Compound & Symmetry & Case & Theory & Remark & Result \\
\hline
monoclinic CuCdAlTe3 & Cm, #8 & - & r2SCAN+rVV10 & - & density 5.52 g/cm³; energy above competing phases 16 meV/atom; cohesive energy 3.21 eV/atom \\
orthorhombic BaAg8 & Cmcm, #63 & - & r2SCAN & - & formation energy -0.07 eV/atom \\
monoclinic Hg3As4O8 & P21/c, #14 & - & r2SCAN+rVV10 & - & shear modulus 8 GPa; Young's modulus 20 GPa \\
hexagonal TiMn3As4 & P63/mmc, #194 & - & r2SCAN & - & volume 17.2 Å³/atom \\
rhombohedral ScHfSiAs & R3m, #160 & spin-orbit: if heavy & the bands' velocities (r2SCAN, with PBEsol's spin-orbit correction) & - & plasma energy in r2SCAN, with any correction for spin-orbit coupling 3.34 eV \\
orthorhombic BaZnBr4 & Pnna, #52 & temperature: 300 & Boltzmann equation in r2SCAN & - & mean lattice thermal conductivity at 300 K by the Boltzmann equation in r2SCAN 0.50 W/(m K); lattice thermal conductivity in its worst direction at 300 K by the Boltzmann equation in r2SCAN 0.38 W/(m K); ratio of the best direction's lattice thermal conductivity to the worst's at 300 K by the Boltzmann equation in r2SCAN 1.60; mean width of the phonons, as a share of their frequency, in r2SCAN at 300 K 4.6 %; share of the lattice thermal conductivity that is tunnelling between modes in r2SCAN at 300 K 30 % \\
TlGaSi2O6 & P1 & - & r2SCAN & - & volume 15.4 Å³/atom \\
monoclinic NaCa2BiTi4O12 & Pm, #6 & - & r2SCANh & - & static dielectric constant 47.0 \\
orthorhombic Na5C4S2 & Immm, #71 & - & r2SCAN & - & formation energy -0.65 eV/atom \\
Sn3TeS6 & C2 & - & HSE06 & - & theoretical least direct gap 0.79 eV \\
orthorhombic In18O19 & Imm2, #44 & - & r2SCANh & - & volume 17.8 Å³/atom \\
orthorhombic Al5Ge3 & Cmcm, #63 & - & r2SCAN & - & volume 18.9 Å³/atom \\
trigonal BaCu2GeTe4 & P3121, #152 & - & r2SCAN+rVV10 & - & formation energy -0.58 eV/atom \\
monoclinic Pa2U2C3 & C2/m, #12 & - & r2SCAN & - & shear modulus 54 GPa; Young's modulus 135 GPa \\
(120)-oriented marcasite-type osmium ditelluride surface & - & - & r2SCAN & may be polar & surface energy 1.24 J/m2 \\
(110)-oriented cubic Ti4O3N surface & Pm-3m, #221 & - & r2SCAN & perhaps lowered by a distortion & surface energy 1.58 J/m2 \\